DFT results

With hybrid DFT (HSE06), we obtain for a Mn4RhCo3(1 0 0) slab (I4/mmm, #139) (10.1 Å thick film) a DOS within ~0.2 eV of E_F of 0.332 states/eV per atom, a spin polarisation near the Fermi level of -22.76 % and a highest spin magnetic moment among all atomic sites of 4.049 μ_B.
Calculations on La3Rh4Ga2 (C2/m, #12) with SOGGA yield a DOS within ~0.2 eV of E_F of 0.627 states/eV per atom.
Calculations on Hf2TiNbN4 (I-4m2, #119) with DFT (r2SCAN) yield a DOS within ~0.2 eV of E_F of 0.414 states/eV per atom.
With hybrid DFT (HSE06), we obtain for Ti3TaMn2 (P4/mmm) a DOS within ~0.2 eV of E_F of 0.561 states/eV per atom.